Computed values

| compound | space group | functional | remark | mixing enthalpy with respect to P2/m Rb2NaInI4 and P2/m Rb2NaInCl4 [meV atom⁻¹] |
|---|---|---|---|---|
| Rb2NaInI2Cl2 | P2/m | r²SCAN | doubtful: the cell and its end members may not have kept one structure | 40.36 |
| Rb2NaInICl3 | Pm | PET-MAD-S 1.6 (machine-learned potential) | doubtful: the cell and its end members may not have kept one structure | 3.792 |